{"formula": "BaLuCuSe3", "sg": "Cmcm", "xc": "PET-MAD-S 1.6 (machine-learned potential)", "shear modulus (Hill average) [GPa]": 29.40, "Young's modulus (Hill average) [GPa]": 74.16, "Poisson's ratio (Hill average)": 0.261, "longitudinal speed of sound in a polycrystal [km/s]": 3.668, "transverse speed of sound in a polycrystal [km/s]": 2.085, "elastic Debye temperature [K]": 235.8}
{"formula": "CsHSe", "sg": "Ama2", "xc": "PET-MAD-S 1.6 (machine-learned potential)", "shear modulus (Hill average) [GPa]": 5.36, "Young's modulus (Hill average) [GPa]": 13.63, "Poisson's ratio (Hill average)": 0.271, "longitudinal speed of sound in a polycrystal [km/s]": 2.192, "transverse speed of sound in a polycrystal [km/s]": 1.228, "elastic Debye temperature [K]": 126.7}
{"formula": "Hg6SSe2Te3", "sg": "P3m1", "xc": "PET-OMAD-S (machine-learned potential)", "shear modulus (Hill average) [GPa]": 12.34, "Young's modulus (Hill average) [GPa]": 33.92, "elastic constant C11 [GPa]": 61.58, "elastic constant C12 [GPa]": 39.69, "elastic constant C13 [GPa]": 31.53, "elastic constant C33 [GPa]": 75.35}
{"formula": "ordered LiZn0.5Cd0.5InSe3", "sg": "P1", "xc": "PET-OMAD-S (machine-learned potential)", "shear modulus (Hill average) [GPa]": 15.07, "Young's modulus (Hill average) [GPa]": 39.96, "highest zone-centre vibration of the computed cell [cm⁻¹]": 392.8, "energy of mixing from LiCdInSe3 and LiZnInSe3 in the Cm structure [meV/atom]": 1.031, "Poisson's ratio (Hill average)": 0.326, "longitudinal speed of sound in a polycrystal [km/s]": 3.464}